- cubic CsCdSb [P2$_1$3, no. 198], temperature: 300: Boltzmann equation in PET-MAD, on a structure that the potential relaxed and DFT didn't mean lattice thermal conductivity at 300 K by the Boltzmann equation in a learned potential 1.15 W/(m K), lattice thermal conductivity in its best direction at 300 K by the Boltzmann equation in a learned potential 1.15 W/(m K), lattice thermal conductivity in its worst direction at 300 K by the Boltzmann equation in a learned potential 1.15 W/(m K), ratio of the best direction's lattice thermal conductivity to the worst's at 300 K by the Boltzmann equation in a learned potential 1.00, mean lattice thermal conductivity with one isotope of each element at 300 K by the Boltzmann equation in a learned potential 1.16 W/(m K), mean width of the phonons, as a share of their frequency, at 300 K by the Boltzmann equation in a learned potential 1.90 %
- orthorhombic Cs$_2$Li$_3$GaO$_4$ [Ibam, no. 72], temperature: 300: Boltzmann equation in PET-MAD, on a structure that the potential relaxed and DFT didn't mean lattice thermal conductivity at 300 K by the Boltzmann equation in a learned potential 4.37 W/(m K), lattice thermal conductivity in its best direction at 300 K by the Boltzmann equation in a learned potential 6.21 W/(m K), lattice thermal conductivity in its worst direction at 300 K by the Boltzmann equation in a learned potential 1.99 W/(m K), ratio of the best direction's lattice thermal conductivity to the worst's at 300 K by the Boltzmann equation in a learned potential 3.13, mean lattice thermal conductivity with one isotope of each element at 300 K by the Boltzmann equation in a learned potential 4.39 W/(m K), mean width of the phonons, as a share of their frequency, at 300 K by the Boltzmann equation in a learned potential 3.29 %
- tetragonal GdYO$_2$H$_2$ [P$\bar{4}$m2, no. 115], temperature: 300: Boltzmann equation in PET-OMat, on a structure that the potential relaxed and DFT didn't mean lattice thermal conductivity at 300 K by the Boltzmann equation in a learned potential 17.81 W/(m K), lattice thermal conductivity in its best direction at 300 K by the Boltzmann equation in a learned potential 18.72 W/(m K), lattice thermal conductivity in its worst direction at 300 K by the Boltzmann equation in a learned potential 15.99 W/(m K), ratio of the best direction's lattice thermal conductivity to the worst's at 300 K by the Boltzmann equation in a learned potential 1.17, mean lattice thermal conductivity with one isotope of each element at 300 K by the Boltzmann equation in a learned potential 17.97 W/(m K), mean width of the phonons, as a share of their frequency, at 300 K by the Boltzmann equation in a learned potential 1.70 %
- tetragonal PdV$_4$O$_9$ [P4/n, no. 85], temperature: 300: Boltzmann equation in PET-OMat, on a structure that the potential relaxed and DFT didn't mean lattice thermal conductivity at 300 K by the Boltzmann equation in a learned potential 8.27 W/(m K), lattice thermal conductivity in its best direction at 300 K by the Boltzmann equation in a learned potential 11.14 W/(m K), lattice thermal conductivity in its worst direction at 300 K by the Boltzmann equation in a learned potential 6.83 W/(m K), ratio of the best direction's lattice thermal conductivity to the worst's at 300 K by the Boltzmann equation in a learned potential 1.63, mean lattice thermal conductivity with one isotope of each element at 300 K by the Boltzmann equation in a learned potential 8.35 W/(m K), mean width of the phonons, as a share of their frequency, at 300 K by the Boltzmann equation in a learned potential 2.41 %
- orthorhombic SrCu$_6$O$_4$ [Pban, no. 50], temperature: 300: Boltzmann equation in PET-MAD, on a structure that the potential relaxed and DFT didn't mean lattice thermal conductivity at 300 K by the Boltzmann equation in a learned potential 1.75 W/(m K), lattice thermal conductivity in its best direction at 300 K by the Boltzmann equation in a learned potential 2.22 W/(m K), lattice thermal conductivity in its worst direction at 300 K by the Boltzmann equation in a learned potential 1.31 W/(m K), ratio of the best direction's lattice thermal conductivity to the worst's at 300 K by the Boltzmann equation in a learned potential 1.69, mean lattice thermal conductivity with one isotope of each element at 300 K by the Boltzmann equation in a learned potential 1.76 W/(m K), mean width of the phonons, as a share of their frequency, at 300 K by the Boltzmann equation in a learned potential 2.93 %
- tetragonal Li$_2$BeSiS$_4$ [I$\bar{4}$, no. 82], temperature: 300: Boltzmann equation in PET-MAD, on a structure that the potential relaxed and DFT didn't mean lattice thermal conductivity at 300 K by the Boltzmann equation in a learned potential 14.92 W/(m K), lattice thermal conductivity in its best direction at 300 K by the Boltzmann equation in a learned potential 16.14 W/(m K), lattice thermal conductivity in its worst direction at 300 K by the Boltzmann equation in a learned potential 14.30 W/(m K), ratio of the best direction's lattice thermal conductivity to the worst's at 300 K by the Boltzmann equation in a learned potential 1.13, mean lattice thermal conductivity with one isotope of each element at 300 K by the Boltzmann equation in a learned potential 15.16 W/(m K), mean width of the phonons, as a share of their frequency, at 300 K by the Boltzmann equation in a learned potential 0.94 %
- rhombohedral Ca$_2$Lu$_3$In$_3$Se$_8$ [R$\bar{3}$m, no. 166], temperature: 300: Boltzmann equation in PET-MAD, on a structure that the potential relaxed and DFT didn't mean lattice thermal conductivity at 300 K by the Boltzmann equation in a learned potential 1.34 W/(m K), lattice thermal conductivity in its best direction at 300 K by the Boltzmann equation in a learned potential 1.37 W/(m K), lattice thermal conductivity in its worst direction at 300 K by the Boltzmann equation in a learned potential 1.26 W/(m K), ratio of the best direction's lattice thermal conductivity to the worst's at 300 K by the Boltzmann equation in a learned potential 1.09, mean lattice thermal conductivity with one isotope of each element at 300 K by the Boltzmann equation in a learned potential 1.35 W/(m K), mean width of the phonons, as a share of their frequency, at 300 K by the Boltzmann equation in a learned potential 2.56 %
- trigonal PdSi$_2$O$_6$ [P$\bar{3}$1m, no. 162], temperature: 300: Boltzmann equation in PET-MAD, on a structure that the potential relaxed and DFT didn't mean lattice thermal conductivity at 300 K by the Boltzmann equation in a learned potential 53.32 W/(m K), lattice thermal conductivity in its best direction at 300 K by the Boltzmann equation in a learned potential 53.87 W/(m K), lattice thermal conductivity in its worst direction at 300 K by the Boltzmann equation in a learned potential 53.05 W/(m K), ratio of the best direction's lattice thermal conductivity to the worst's at 300 K by the Boltzmann equation in a learned potential 1.02, mean lattice thermal conductivity with one isotope of each element at 300 K by the Boltzmann equation in a learned potential 55.81 W/(m K), mean width of the phonons, as a share of their frequency, at 300 K by the Boltzmann equation in a learned potential 0.43 %
- CuGa2PS2 [I-4m2], temperature: 300: Boltzmann equation in PET-MAD, on a structure that the potential relaxed and DFT didn't mean lattice thermal conductivity at 300 K by the Boltzmann equation in a learned potential 8.71 W/(m K), lattice thermal conductivity in its best direction at 300 K by the Boltzmann equation in a learned potential 9.79 W/(m K), lattice thermal conductivity in its worst direction at 300 K by the Boltzmann equation in a learned potential 6.56 W/(m K), ratio of the best direction's lattice thermal conductivity to the worst's at 300 K by the Boltzmann equation in a learned potential 1.49, mean lattice thermal conductivity with one isotope of each element at 300 K by the Boltzmann equation in a learned potential 8.79 W/(m K), mean width of the phonons, as a share of their frequency, at 300 K by the Boltzmann equation in a learned potential 2.13 %
- Hf2TaO2N3 [Cmcm], temperature: 300, grain: 20: Boltzmann equation in PET-MAD, on a structure that the potential relaxed and DFT didn't mean lattice thermal conductivity at 300 K by the Boltzmann equation in a learned potential 10.45 W/(m K), lattice thermal conductivity in its best direction at 300 K by the Boltzmann equation in a learned potential 13.64 W/(m K), lattice thermal conductivity in its worst direction at 300 K by the Boltzmann equation in a learned potential 7.31 W/(m K), ratio of the best direction's lattice thermal conductivity to the worst's at 300 K by the Boltzmann equation in a learned potential 1.87, mean lattice thermal conductivity with one isotope of each element at 300 K by the Boltzmann equation in a learned potential 10.48 W/(m K), mean width of the phonons, as a share of their frequency, at 300 K by the Boltzmann equation in a learned potential 1.90 %
- hexagonal MgAl$_2$W$_4$Si$_6$N$_{16}$ [P$\bar{6}$m2, no. 187], temperature: 300: Boltzmann equation in PET-MAD, on a structure that the potential relaxed and DFT didn't mean lattice thermal conductivity at 300 K by the Boltzmann equation in a learned potential 52.55 W/(m K), mean lattice thermal conductivity with one isotope of each element at 300 K by the Boltzmann equation in a learned potential 56.20 W/(m K), mean width of the phonons, as a share of their frequency, at 300 K by the Boltzmann equation in a learned potential 0.35 %, share of the lattice thermal conductivity that is tunnelling between modes at 300 K by the Boltzmann equation in a learned potential 0.83 %, share of the heat-carrying phonons' scattering that is by four-phonon collisions at 300 K by the Boltzmann equation in a learned potential 2.0 %, free path beyond which half of the heat is carried at 300 K by the Boltzmann equation in a learned potential 169.9 nm
- MnPt2GeO6 [P2/m], temperature: 300: Boltzmann equation in PET-OMat, on a structure that the potential relaxed and DFT didn't mean lattice thermal conductivity at 300 K by the Boltzmann equation in a learned potential 15.34 W/(m K), lattice thermal conductivity in its best direction at 300 K by the Boltzmann equation in a learned potential 16.83 W/(m K), lattice thermal conductivity in its worst direction at 300 K by the Boltzmann equation in a learned potential 13.02 W/(m K), ratio of the best direction's lattice thermal conductivity to the worst's at 300 K by the Boltzmann equation in a learned potential 1.29, mean lattice thermal conductivity with one isotope of each element at 300 K by the Boltzmann equation in a learned potential 15.44 W/(m K), mean width of the phonons, as a share of their frequency, at 300 K by the Boltzmann equation in a learned potential 1.54 %